Formula	Symmetry	System	observed	Theory	Result
rhombohedral AuInS₂	R-3m, No. 166	-	-	DD-r2SCANH	computed lowest direct band-gap energy E_dir 2.266 eV
monoclinic ordered Sc₀.₇₅Al₀.₂₅N	C2/m, No. 12	under biaxial strain of -0.75% in the (001) plane	-	B3LYP	computed lowest direct band-gap energy E_dir 2.930 eV
orthorhombic Cu₂GeS₂Te	Imm2, No. 44	+2% strain applied along the [010] axis	-	hybrid DFT (HSE06)	computed lowest direct band-gap energy E_dir 1.235 eV; E_strained − E_unstrained 2.486 meV per atom; σ_uniaxial (tensile > 0) 1.863 GPa
Ga5BP6	Pmm2	on the lattice of Ga5BAs6	-	WC	computed lowest direct band-gap energy E_dir 0.980 eV
rhombohedral Pb₂As₂STe₄	R3m, No. 160	-	-	DFT (LDA)	computed lowest direct band-gap energy E_dir 0.240 eV
orthorhombic La₂O₃	Pnma, No. 62	-	La2O3 (C-form, Ia-3): optical gap 5.6 eV (film, onset of strong absorption, UV absorption edge)	B3LYP+SOC	computed lowest direct band-gap energy E_dir 4.518 eV
Al2Se3	Cc	+1% biaxial strain in the (001) plane	unstrained Al2Se3 (α, monoclinic, Cc): band gap 3.1 eV	hybrid DFT (HSE06)	computed lowest direct band-gap energy E_dir 2.913 eV; E_strained − E_unstrained 0.908 meV per atom; average of the two in-plane principal stresses (tension taken as positive) 0.555 GPa
monoclinic SnPtS₃Se	Cm, No. 8	+2% strain applied along the [001] axis	-	HSE06+D3(BJ)	computed lowest direct band-gap energy E_dir 1.806 eV; E_strained − E_unstrained 3.554 meV per atom; σ_uniaxial (tensile > 0) 2.810 GPa